- bare ruthenium(0001), reaction HfCp(NMe2)3 → C11H22HfN3* + H* (by C-H scission; HfCp(NMe2)3 = (cyclopentadienyl)tris(dimethylamido)hafnium) at a full inhibitor layer of N,N-dimethylaniline (bound by PhNMe2 → C8H10N* + ½ H2; 1.9 per nm²), less one molecule per cell,, 1.57 nm² cell, gas at 10 Pa: transition-state theory on r²SCAN+rVV10 (remark: not checked against measurements; with estimated vibrations) log₁₀ of the Arrhenius prefactor for the surface reaction starting from the adsorbed state, in s⁻¹, at 250 °C 8.4, log10 k_fwd (k_fwd in s⁻¹, adsorbed reactant) at 250 °C 10.5, log10 of the back-reaction rate constant in s⁻¹ at 250 °C 5.1, log10 γ (γ = reaction probability per collision) at 250 °C 0.0
- methylated a-SiO2 representing SiOCH, with surface densities of 2.8 nm⁻² for Si-CH3 and 1.4 nm⁻² for OH, reaction CF3COOH → O2CCF3* + H* (opening one of the surface's Si-O bonds), 1.45 nm² cell, gas at 10 Pa: transition-state theory on r²SCAN+rVV10 (remark: this method missed its lab check on sticking probabilities; one patch of a glass that a learned potential made; the slab may have a lower form; with estimated vibrations) log₁₀ of the Arrhenius prefactor for the surface reaction starting from the adsorbed state, in s⁻¹, at 250 °C 12.2, log10 k_fwd (k_fwd in s⁻¹, adsorbed reactant) at 250 °C -3.3
- bare tungsten(110), reaction [C5H4N]* + HfCp(NMe2)3 → NMe2* + [C5H4N]Hf(C5H5)(NMe2)2* (HfCp(NMe2)3 = (cyclopentadienyl)tris(dimethylamido)hafnium) at a full inhibitor layer of pyridine (bound by pyridine → C5H4N* + ½ H2; 4.7 per nm²), less one molecule per cell,, 1.48 nm² cell, gas at 10 Pa: transition-state theory on r²SCAN+rVV10 (remark: not checked against measurements; a structure isn't fully relaxed; from a constrained structure, not a true saddle; with estimated vibrations) log₁₀ of the Arrhenius prefactor for the surface reaction starting from the adsorbed state, in s⁻¹, at 250 °C 8.2, log10 k_fwd (k_fwd in s⁻¹, adsorbed reactant) at 250 °C -14.3
- a-Al2O3 with a surface OH coverage of 7.2 per nm², reaction [C5HF6O2]* + MoCl5 → Cl* + [C5HF6O2]MoCl4 at a full inhibitor layer of hexafluoroacetylacetone (enol) (bound by Hhfac + OH* → C5HO2F6* + H2O; 2.7 per nm²), less one molecule per cell,, 1.11 nm² cell, gas at 10 Pa: transition-state theory on r²SCAN+rVV10 (remark: not checked against measurements; from a constrained structure, not a true saddle; one patch of a glass that a learned potential made; the slab has a lower form; the true top may be higher; with estimated vibrations) log₁₀ of the Arrhenius prefactor for the surface reaction starting from the adsorbed state, in s⁻¹, at 400 °C 13.2, log10 k_fwd (k_fwd in s⁻¹, adsorbed reactant) at 400 °C 2.0
- a-Si3N4 with 4.3 NH2/nm² and 4.3 NH/nm², reaction Mo(CO)6 → Mo(CO)5* + CO at a full inhibitor layer of acetic acid (bound by AcOH + NH2* → C2H3O2* + NH3; 4.3 per nm²), 1.16 nm² cell, gas at 10 Pa: transition-state theory on r²SCAN+rVV10 (remark: not checked against measurements; its edge-sharing tetrahedra may be unusually reactive; one patch of a glass that a learned potential made; the slab has a lower form; with estimated vibrations) log₁₀ of the Arrhenius prefactor for the surface reaction starting from the adsorbed state, in s⁻¹, at 250 °C 12.2, log10 k_fwd (k_fwd in s⁻¹, adsorbed reactant) at 250 °C -6.2